Computed values

According to HSE06 on r2SCAN geometries, an O atom (bonded to 3 Ga; 2.97 Å from the defect) at an O vacancy holding one H (charge -1; as H on metal; the missing O was bonded to 3 Ga; nearest metals Ga at 1.6 Å, Ga at 1.6 Å, Ga at 2.1 Å, Ga at 3.3 Å and Ga at 3.4 Å) in non-crystalline Ga₂O₃ (remark: such values missed their lab check; a learned potential made the glass; metals trap two of the electrons, and in HSE06 such forms are almost never as stable as charge +1) has a ¹⁷O quadrupole coupling constant (C_Q) of 5.89 MHz.